Simulation summary

The reaction Mo(cht)(CO)3 → C10H7MoO3* + H* (by C-H scission; Mo(cht)(CO)3 = tricarbonyl(cycloheptatriene)molybdenum) on native copper oxide modeled as Cu₂O(100) with 5.6 bridging OH nm⁻² (surface cell area 1.43 nm², p = 10 Pa) was studied in transition-state theory on optB88-vdW//r2SCAN+rVV10 (remark: r2SCAN+rVV10 missed its lab check on sticking probabilities; with estimated vibrations), where its log10 of the rate constant of the reaction from the adsorbed state in s⁻¹ (250 °C) equals -2.8.
Within transition-state theory on ωB97M-V//r2SCAN+rVV10, the reaction MoO2Br* + H2 → MoHOBr(OH)* on N-MoO₂Br* on amorphous Si₃N₄ (4.3 NH₂ nm⁻², 4.3 NH nm⁻²) formed from MoO₂Br₂ and N-H* by HBr elimination (surface cell area 1.16 nm², p = 10 Pa) (remark: not checked against measurements; a lower path may exist; its edge-sharing tetrahedra may be unusually reactive; one patch of a glass that a learned potential made; the precursor's own reaction is doubtful; the slab has a lower form; with estimated vibrations) is found to have a log10 of the rate constant of the reaction from the adsorbed state in s⁻¹ (250 °C) of -10.7.
Within transition-state theory on rev-vdW-DF2//r2SCAN+rVV10, the reaction HfCl4 → HfCl3* + Cl* at a full inhibitor layer of pyrrole (bound by pyrrole → C4H4N* + ½ H2; 4.0 per nm²) on clean (111) surface of copper (surface cell area 1.48 nm², p = 10 Pa) (remark: not checked against measurements; an unconfirmed saddle; the inhibitors move aside, over an unknown barrier; with estimated vibrations) is found to have a log10 of the rate constant of the reaction from the adsorbed state in s⁻¹ (250 °C) of 8.7.
The reaction Hf(NMe2)4 → Hf(NMe2)3* + NMe2* (Hf(NMe2)4 = tetrakis(dimethylamido)hafnium) at a full inhibitor layer of trimethoxy(propyl)silane (bound by Si(nPr)(OMe)3 → SiC5H13O2* + CH2O* + ½ H2; 2.0 per nm²) on clean (110) surface of molybdenum (surface cell area 1.54 nm², p = 10 Pa) was studied in transition-state theory on rev-vdW-DF2//r2SCAN+rVV10 (remark: not checked against measurements; an unconfirmed saddle; the inhibitors move aside, over an unknown barrier; with estimated vibrations), where its log10 of the rate constant of the reaction from the adsorbed state in s⁻¹ (250 °C) equals -6.5.
The reaction O-[C5H13O2Si]* + MoO2Cl2 → O-MoO2Cl* + [C5H13O2Si]Cl* at a full inhibitor layer of trimethoxy(propyl)silane (bound by Si(nPr)(OMe)3 + H* → SiC5H13O2* + CH4O; 2.5 per nm²), less one molecule per cell, on a-HfO₂ slab with 6.7 surface OH per nm² (surface cell area 1.19 nm², p = 10 Pa) was studied in transition-state theory on ωB97M-V//r2SCAN+rVV10 (remark: not checked against measurements; one patch of a glass that a learned potential made; with estimated vibrations), where its log10 of the rate constant of the reaction from the adsorbed state in s⁻¹ (400 °C) equals 1.9.
Within transition-state theory on optB88-vdW//r2SCAN+rVV10, the reaction Si-H* + BCl3 → Si-BCl2* + HCl on H/Si(110) (1 H on each first-layer Si) (surface cell area 1.25 nm², p = 10 Pa) (remark: r2SCAN+rVV10 missed its lab check on sticking probabilities; with estimated vibrations) is found to have a log10 of the rate constant of the reaction from the adsorbed state in s⁻¹ (250 °C) of -6.6.
Within transition-state theory on rev-vdW-DF2//r2SCAN+rVV10, the reaction SiMe(NMe2)3 → C7H20N3Si* + H* (by C-H scission; SiMe(NMe2)3 = tris(dimethylamino)(methyl)silane) on clean (110) surface of tungsten (surface cell area 1.13 nm², p = 10 Pa) (remark: this method missed its lab check on sticking probabilities; a lower path may exist; with estimated vibrations) is found to have a log10 of the rate constant of the reaction from the adsorbed state in s⁻¹ (250 °C) of 9.3.
The reaction Ru(CO)3(tmm·H)* + H2 → RuH(CO)3* + tmm·H2 on amorphous TiO2 with 4.1 OH per nm², carrying the product of O-H* + Ru(tmm)(CO)3 → O-Ru(CO)3(tmm·H)* (1.46 nm² cell, gas at 10 Pa) was studied in transition-state theory on HSE06-D3(BJ)//r2SCAN+rVV10 (remark: not checked against measurements; one patch of a glass that a learned potential made; with estimated vibrations), where its log10 of the rate constant of the reaction from the adsorbed state in s⁻¹ (250 °C) equals 0.0.
The reaction O-H* + WF6 → O-WF5* + HF at a full inhibitor layer of bis(dimethylamino)dimethylsilane (bound by SiMe2(NMe2)2 + H* → SiC4H12N* + C2H7N; 1.8 per nm²) on a-Al₂O₃ slab with 7.2 surface OH per nm² (surface cell area 1.11 nm², p = 10 Pa) was studied in transition-state theory on rev-vdW-DF2//r2SCAN+rVV10 (remark: not checked against measurements; from a constrained structure, not a true saddle; one patch of a glass that a learned potential made; the slab has a lower form; the top may be a constrained point on the way into the layer; with estimated vibrations), where its log10 of the rate constant of the reaction from the adsorbed state in s⁻¹ (400 °C) equals 7.4.
Within transition-state theory on HSE06-D3(BJ)//r2SCAN+rVV10, the reaction Mo(CO)6 → Mo(CO)5* + CO at a full inhibitor layer of butyltrihydroxysilane (bound by Si(nBu)(OH)3 + H* → SiC4H11O2* + H2O; 2.8 per nm²) on a-SiO₂ slab with 4.1 surface OH per nm² (surface cell area 1.45 nm², p = 10 Pa) (remark: not checked against measurements; from a constrained structure, not a true saddle; one patch of a glass that a learned potential made; the slab has a lower form; with estimated vibrations) is found to have a log10 of the rate constant of the reaction from the adsorbed state in s⁻¹ (250 °C) of -6.0.
The reaction O-H* + Si2H6 → O-SiH3* + SiH4 on amorphous Si2N2O with 1.7 NH2, 3.4 OH and 3.4 NH per nm² (1.18 nm² cell, gas at 10 Pa) was studied in transition-state theory on HSE06-D3(BJ)//r2SCAN+rVV10 (remark: r2SCAN+rVV10 missed its lab check on sticking probabilities; its edge-sharing tetrahedra may be unusually reactive; one patch of a glass that a learned potential made; the slab has a lower form; with estimated vibrations), where its log10 of the rate constant of the reaction from the adsorbed state in s⁻¹ (250 °C) equals -3.7.
Within transition-state theory on optB88-vdW//r2SCAN+rVV10, the reaction [C4H7O]* + Ru(dmbd)(CO)3 → [C4H7O]Ru(dmbd)(CO)2* + CO (Ru(dmbd)(CO)3 = tricarbonyl(2,3-dimethylbutadiene)ruthenium) at a full inhibitor layer of butanal (bound by butanal → C4H7O* + ½ H2; 5.6 per nm²), less one molecule per cell, on TiN(100) (clean surface) (surface cell area 1.78 nm², p = 10 Pa) (remark: not checked against measurements; from a constrained structure, not a true saddle; its electronic state is in doubt; with estimated vibrations) is found to have a log10 of the rate constant of the reaction from the adsorbed state in s⁻¹ (250 °C) of -24.4.